FePt4Ni4 (space group I4/mmm) / DFT (r2SCAN) / density of states within about 0.4 eV of the Fermi energy: 0.705 states/eV per atom / electron spin polarization in an energy window around EF: -50.70 % / largest atomic spin magnetic moment: 3.361 μB
HgPbO3 (space group R-3) / MACE-MPA-0 (machine-learned potential) / C44: 5.24 GPa / isotropic Poisson ratio (VRH): 0.428 / isotropic aggregate VP: 3.333 km/s / aggregate shear-wave velocity VS: 1.184 km/s / Debye temperature (elastic): 162.4 K